Simulation summary

Calculations on Ta2VC2(11-20) (R-3m, rhombohedral) (9.2 Å film) with HISS+SOC yield a WF of 3.48 eV.
Calculations on Sc6PtSe5(010) (C2/m, monoclinic) (11.5 Å film) with DFT-PBEsol yield a WF of 3.14 eV.